Computed values

Calculations on interstitial beryllium next to gallium-site scandium in α-GaN (q = +2, point group Cs) with PBEsol at r²SCAN's lattice yield an average distance between the defect Be atom and 3 neighboring N atoms of 1.670 Å.